DFT results

β-Si$_{3}$N$_{4}$ (0001) covered by 6.0 F and 6.0 NH per square nanometre, Al atom (bonded to 2 C and Cl, and to F of the surface) of intact adsorbed AlMe2Cl, θ = 0.67 nm⁻² | r2SCAN+rVV10 | aluminum–carbon bond length: 1.94 Å | aluminum–chlorine bond length: 2.17 Å | d(Al–F_surf): 1.97 Å | height above the topmost non-hydrogen atom of the adsorbate-free surface: 1.9 Å